Computed values

bare Co(0001) surface, bis(ethylcyclopentadienyl)ruthenium adsorbed on a full inhibitor layer of ethanol (bound by EtOH → C2H5O* + ½ H2; 5.4 per nm²), at a gas pressure of 10 Pa, in a 1.47 nm² simulation cell | transition-state theory on r2SCAN+rVV10 (remark: not checked against measurements; with estimated vibrations) | lg θeq for molecular adsorption at 250 °C, with no reactions considered -9.1
unsupported 8-cation-layer (011) slab cleaved from ferroelectric o-Hf0.5Zr0.5O2 (Pca21), spontaneous polarization along c, Hf/Zr/Hf/Zr plane sequence, top and bottom surfaces each with 4 H2O added per 37 Å² | r2SCAN+rVV10 (remark: not checked against measurements; includes the effect of the field from its faces' net charge) | slab energy in excess of the bulk crystal and free H2O at 0 K, divided by the total area of both surfaces -0.307 J m-2 | ΔE vs. bulk m-phase (P21/c) and free H2O at 0 K -51.1 meV per cation
gas-phase reaction Hf(CH3)2Cp2 + SiH(OSiH3)3 → Hf(Si(OSiH3)3)(CH3)2Cp + CpH, second reactant: a molecular model of a hydride; surface modeled: silica | r2SCAN-D4//ωB97X-D3(BJ) (remark: not checked against measurements) | molar reaction enthalpy ΔrH at T = 298 K 207.9 kJ/mol
otherwise bare Ge(001)-2×1 surface with a full top layer of Bi atoms, reaction 2 Bi (top layer) → Bi2(g) + a dimer vacancy (desorption of a group V dimer) at the two atoms of one dimer (bare Bi and bare Bi), lateral cell area of 2.56 nm² | r2SCAN+rVV10 (remark: for the first to leave a perfect terrace) | zero-point correction to ΔE_rxn, to the separated products -0.05 eV
baddeleyite (ZrO2), interstitial nitrogen, charge +3, C1 symmetry, local vibrational mode: the highest of 3, mainly a stretch of O-N | r2SCAN (remark: its lab check passed, but had no case like this) | isotopic shift in harmonic frequency on replacing the defect's ¹⁴N with ¹⁵N -24.4 cm-1 | harmonic isotopic shift on replacing ¹⁶O with ¹⁸O at a site 1.26 Å from the defect's N -24.9 cm-1
amorphous oxide with a metal composition of In:Ga:Zn = 3:1:2, Zn atom (bonded to 4 O; 3.43 Å from the defect) at interstitial H (charge -1; as H on metal; nearest metals In at 1.8 Å, In at 2.0 Å, In at 2.8 Å, In at 3.0 Å and In at 3.4 Å) | HSE06 on r2SCAN geometries (remark: such values missed their lab check; a learned potential made the glass; usually not the lowest form at this charge; includes a lasting rearrangement of the glass) | ⁶⁷Zn quadrupolar coupling constant C_Q 13.4 MHz
Co/Si-terminated CoSi2(110) with adsorbed CH3CCHCCH2 | rev-vdW-DF2 (remark: this method missed its lab check) | formation energy referenced to gas-phase CH4 and H2 4.00 eV
L12 Pt3Ga, after r2SCAN structural relaxation | PBEsol (remark: the lattice has imaginary phonons at 295 K in one or more functionals) | ballistic conductance per unit area across the (001) plane 0.651 ×10¹⁵ S/m² | ballistic conductance per unit area across the (110) plane 0.628 ×10¹⁵ S/m² | ballistic conductance per unit area across the (111) plane 0.647 ×10¹⁵ S/m²
amorphous SiO2 surface bearing 4.1 OH groups per nm², reaction C7H18NO2Si* + H* → C3H9N + C4H10O2Si* at a full inhibitor layer of (3-aminopropyl)triethoxysilane (bound by APTES + H* → SiC7H18NO2* + C2H6O; 1.4 per nm²), slab cell with a surface area of 1.45 nm² | r2SCAN+rVV10 (remark: one patch of a glass that a learned potential made; the saddle covers only part of the step; the slab has a lower form) | Bader charge of the reacting O atom at the transition state -1.52 e | Bader charge of the reacting H atom at the transition state 0.33 e | Bader charge of the reacting C atom at the transition state -0.71 e | Bader charge of the reacting Si atom at the transition state 3.25 e
zinc-blende AlP [F-43m], substitutional carbon on the aluminum site, q = +1, no scattering by free electrons or holes | HSE06 (partly with r2SCAN force constants) + T-matrix and Boltzmann transport (remark: the same calculation in r2SCAN missed its lab check on dopants that give free carriers; the defect's scattering is probably a little low) | defect concentration nd that lowers κL by 10% at 300 K 1.1e+19 cm^-3 | defect concentration nd that lowers κL by 50% at 300 K 1.9e+20 cm^-3
bare Cu(111), tetrakis(tert-butoxo)hafnium adsorbed on a full inhibitor layer of aniline (bound by aniline → C6H6N* + ½ H2; 5.4 per nm²), 1.48 nm² cell | rev-vdW-DF2//r2SCAN+rVV10 (remark: not checked against measurements) | molecular ΔE_ads (negative for binding) -0.64 eV
low-k organosilicate glass (SiCOH) with a 2:3 CH3:Si ratio (Si27C18O45H54 supercell), reaction Si-O + HF → Si-F + H-O of one molecule with one Si-O bond, one typical bond, r = 1.63 Å, θ(Si–O–Si) = 148°, nearest neighbors of attacked Si: 3 O and 1 C, of leaving O: 2 Si | r2SCAN+rVV10 (remark: barely checked against measurements; the glass is a bond-switching model; probably about 0.2 eV too low, to judge by coupled cluster on molecules; the highest of 2 saddles) | transition-state energy relative to the gas-phase molecule and pristine glass 0.88 eV | barrier to reaction from the molecule's energetically most favourable state beside the bond 0.66 eV